{"formula": "BaSrCo4O6", "sg": "C2/m", "xc": "BEEF-vdW", "remark": "doubtful: it includes the strain energy of another functional's geometry", "SrCo2O3–BaCo2O3 mixing energy (Cmmm endmembers as reference) [meV per atom]": 6.865}
{"formula": "Sc2AlSi2(100) slab", "sg": "P4/mbm", "case": "film 19.6 angstroms in thickness", "xc": "r2SCAN+rVV10", "density of states N(E) averaged over approximately EF ± 0.2 eV [states/eV per atom]": 0.427}